crystal; space group; system; functional; remark; M_tot per cell [μB]; maximum local spin moment [μB]
trigonal W4S5Se3; P3m1; Ta dopant on a W site (Ta_W) (site 4 of 4), 1/12 substitution; optB88-vdW; doubtful; 0.000; 0.000
rhombohedral aluminium oxide; R-3; P dopant on an O site (P_O), 1/24 substitution; PBEsol; -; 1; 0.320
trigonal Cd3MgZn2S4Se2; P3m1; neutral Zn-on-Se antisite defect (Zn_Se) (next to 1 Mg and 3 Zn), 36-site supercell; PBE; doubtful; 0.444; 0.040
InGaN2; R3m; S substituting for N (next to 1 Ga and 3 In), 25% S; PBEsol; doubtful: the moment doesn't fit the electron count, so bands are partly filled on this k-mesh; 0.570; 0.118
hexagonal titanium orthosilicate; P-6m2; Al dopant on a Si site (Al_Si), 1/6 substitution; PBE; doubtful: the moment doesn't fit the electron count, so bands are partly filled on this k-mesh; 0.781; 0.089
monoclinic GaAlN2; Cm; neutral N monovacancy (V_N) (site 2 of 6), 24-site supercell; PBE; doubtful; 0.291; 0.080
TiSi3O8; Immm; P substituting for O (site 2 of 3), 1 in 24; r2SCAN+rVV10; -; 1; 0.409
α-cristobalite silicon dioxide; -; neutral F at an interstitial site (F_i), 24-site supercell; LDA; -; 1; 0.215